When CH3N(CH2)CH2 adsorbed on Al-terminated Ni2Al3(10-11) is calculated with rev-vdW-DF2, the minimum adsorbate–surface C–Al distance is 2.06 angstrom, the minimum adsorbate–surface N–Al distance is 2.04 angstrom and the max. C-N bond length (adsorbate) is 1.52 angstrom.
We ran rev-vdW-DF2 on CH3 adsorbate on Al/Ni-terminated NiAl(110) with a preadsorbed iPr-dad density of 1.2 nm⁻² (1.64 nm² cell, iPr-dad: 1,4-diisopropyl-1,4-diazabutadiene) and found that its minimum adsorbate–surface C–Al distance is 2.19 angstrom, its minimum adsorbate–surface C–Ni distance is 2.27 angstrom and its intra-adsorbate C–H bond length is 1.11 angstrom.